Computed values

orthorhombic Al$_{3}$Cu$_{2}$Hf$_{2}$NiTi [No. 38] / DFT (r2SCAN) / bandgap calculated with spin–orbit coupling (SOC) 0.00 eV
monoclinic Au$_{4}$Bi$_{2}$Ge [No. 11] / DFT (r2SCAN) / bandgap calculated with spin–orbit coupling (SOC) 0.00 eV